Simulation summary

r²SCAN predicts that a sheet of Zr₂TiS₆ (-2.4% in-plane uniaxial strain perpendicular to the shortest lattice vector) has a calculated smallest direct gap of 0.783 eV.